Computed values

WPd6In [P4/mmm] by r2SCAN => a-axis length 3.939 Å, c lattice constant 7.977 Å
K2AgAuZrS4 [C222] by r2SCAN (remark: doubtful: it includes the strain energy of another functional's geometry) => ΔE_mix vs. C222 K2Ag2ZrS4 and C222 K2Au2ZrS4 1.279 meV per atom
CaAgAuGeS4 [C2] by PBEsol => hole effective mass (harmonic mean over directions) 0.439 m_0
NiAg2Al4 [I4mm], neutral nickel-on-silver antisite defect (site 2 of 2), 35-atom cell, chemical potentials of the pure elements by PBEsol => formation energy -0.61 eV
BaPb3V2O8 [Amm2] by r2SCAN => ρ_calc 8.273 g/cm³, nearest-neighbor distance averaged over all atoms 2.099 Å, a-axis length 5.511 Å, b 5.487 Å, c lattice constant 13.13 Å, average distance d_avg from Ba to the 9 nearest atoms 2.778 Å
AgInSeTe [R3m] by MACE-MPA-0 (machine-learned potential) => arithmetic mean of the Voigt and Reuss shear moduli 9.23 GPa, VRH Young's modulus 25.75 GPa, elastic stiffness constant C11 58.36 GPa, elastic stiffness constant C12 39.89 GPa, elastic stiffness constant C13 29.20 GPa, elastic stiffness constant C33 54.20 GPa
Zr2Sn [P6_3/mmc] by PET-OMat-S (machine-learned potential) => lowest optical phonon frequency at Γ (imaginary shown as negative) 37.26 cm^-1
Ir4CuNi3 [Fmm2] by PET-OMat-S (machine-learned potential) => enthalpy of formation 0.04 eV atom⁻¹
Zr6NbMoC8 [C2/m], neutral niobium-on-zirconium antisite defect (site 3 of 3), 48-atom simulation cell by r2SCAN => average nearest-neighbor outward relaxation at the defect site -0.070 Å, maximum atomic displacement in the host lattice 0.149 Å
Sc3Zn2In [P4/mmm], niobium-for-scandium substitution (8-fold site), 1/12 substitution by HSE06 => substitution energy 1.08 eV
Ta2WMoP4 [P-6m2] by r2SCAN => cell volume per atom 15.1 A^3/atom
CeAu4Zn2 [I4/mmm], (100) surface, 6.9 Å film by rVV10 => magnetization M 0.14 Bohr magnetons per atom
Pb4SSe3 [C2/m] by LDA => arithmetic mean of the Voigt and Reuss shear moduli 34.66 GPa, VRH Young's modulus 87.29 GPa, VRH Poisson's ratio 0.259, v_L (polycrystal) 3.514 km/s, shear sound speed (polycrystalline) 2.004 km/s, elastic Debye temperature θ_D 222.7 K
MAX-phase Ta2GaC, zirconium-for-tantalum substitution, 1/16 substitution by r2SCAN+rVV10 => substitution energy -0.63 eV
Cu2SiSeTe2 [Cmc2_1] by LDA (remark: doubtful: it includes the strain energy of another functional's geometry) => enthalpy of formation 0.03 eV atom⁻¹
Z-phase TaCrN(100) surface [P4/nmm], 4.5 Å thick film by PBEsol+DMFT => highest long-lived on-site d-electron moment in the paramagnetic (PM) phase 2.259 μ_B, maximum equal-time d-shell moment 2.956 μ_B
MgCu6Al [P-6m2], neutral magnesium-on-copper antisite defect (site 2 of 2), 24-atom cell, chemical potentials of the pure elements by r2SCAN => formation energy 0.55 eV
Ge2C3 [Cm] by GFN1-xTB (tight binding) => cell volume per atom 11.0 A^3/atom
MgCuP [P-62m], (10-10) surface, 5.4 Å film by BEEF-vdW => work function Φ 3.84 eV
CsCNSe(010) surface [Pnma], 9.5 Å thick film by EV93 => EA 1.29 eV
V3GaC [Cmcm], B substituting for C, 1 in 6 by r2SCAN => electronic density of states near the Fermi level (within about 0.4 eV) 0.640 states/eV per atom
fluorite-type PtSn2 [Fm-3m], Cr substituting for Pt, 1 in 8 by HSE06 (remark: doubtful) => spin polarisation near the Fermi level 0.21 %
In6Se3S5 [Cm] by r2SCAN => enthalpy of formation -0.66 eV atom⁻¹
Sr2LaF8 [Immm] by r2SCAN => enthalpy of formation -3.87 eV atom⁻¹
Cr2GaN(11-20) surface [R3m], 4.2 Å thick film by GAM (remark: doubtful: the cells may be in different spin or electronic states, so their differences needn't come from the stated change) => work function Φ 4.25 eV
BaSrSn2F12 [R-3m] by r2SCAN => enthalpy of formation -3.34 eV atom⁻¹
Hf3Mn2Ir [P4/mmm], (101) surface, 12.0 Å film by GAM => magnetization M 0.39 Bohr magnetons per atom
NbSn3S8, tantalum-for-niobium substitution in a sheet, 1/4 substitution by r2SCAN+SOC (remark: doubtful: it includes the strain energy of another functional's geometry) => substitution energy -0.18 eV
MgSnPAs [I2_12_12_1], gallium-for-tin substitution, 1/8 substitution by HSE06 (remark: doubtful: it includes the strain energy of another functional's geometry) => substitution energy 0.65 eV
PdSeO3 [C2/m], free-standing 2D crystal, 3-layer stack by HSE06 => EA 3.98 eV
beta-ZrSi [Cmcm], gold-for-silicon substitution, 1/12 substitution by r2SCAN => a-axis length 3.791 Å, b 10.01 Å, c lattice constant 3.785 Å, ⟨d_NN⟩ (dopant site, 9-fold coordination) 2.780 Å, ΔV_atom/V_atom 1.922 %
TiNbMo4 [Cmmm] by PET-OMat-S (machine-learned potential) => lowest optical phonon frequency at Γ (imaginary shown as negative) 176.4 cm^-1